Computed values

| compound | case | theory | remark | ¹¹⁵In quadrupolar coupling constant C_Q [MHz] |
|---|---|---|---|---|
| a-In–Ga–Zn–O with cation ratio In:Ga:Zn = 2:3:1 | In atom (bonded to 5 O at 2.04 to 2.43 Å), melt-quench model no. 5, without defects | LAK on r2SCAN geometries | such values missed their lab check, which had only other elements; a learned potential made the glass | 245 |